HfO2 (polar orthorhombic, No. 29) doped with Sr and Ta on 6.25% and 12.5% of the cation sites respectively, relaxed lattice parameters and positions (zero stress), one Hf26Ta4Sr2O64 SQS, no configurational averaging
functional: r2SCAN+rVV10
average Born effective charge of Ta: 6.18 e
average Born effective charge of Hf: 5.24 e
average Born effective charge of Sr: 2.64 e
average Born effective charge of O: -2.60 e